At the PET-OMat-S (machine-learned potential) level, tetragonal V₂Pd (P4/nmm) (remark: without LO-TO splitting) shows an ω_max(Γ) of 307 1/cm.

According to MACE-MPA-0 (machine-learned potential), InSb3Se6 (P21/m) (remark: without LO-TO splitting) has an ω_max(Γ) of 208 1/cm.

According to DFT-PBEsol, hexagonal Mg₃Y₃CuGe₂ (P6̄2m) (remark: without LO-TO splitting) has an ω_max(Γ) of 298 1/cm.

According to DFT-PBEsol, Ta2NbWC3 (R3m) (remark: without LO-TO splitting) has an ω_max(Γ) of 696 1/cm.

According to DFT-PBEsol, trigonal HfZrCN (P3m1) (remark: without LO-TO splitting) has an ω_max(Γ) of 692 1/cm.

According to DFT-PBEsol, monoclinic ZnGePAs (Cc) (remark: without LO-TO splitting) has an ω_max(Γ) of 369 1/cm.

At the DFT-PBEsol level, monoclinic Ti₂NiAs (P2₁/m) (remark: without LO-TO splitting) shows an ω_max(Γ) of 295 1/cm.

According to PET-OMAD-S (machine-learned potential), monoclinic Sc₃MoN₄ (P2/c) (remark: without LO-TO splitting) has an ω_max(Γ) of 642 1/cm.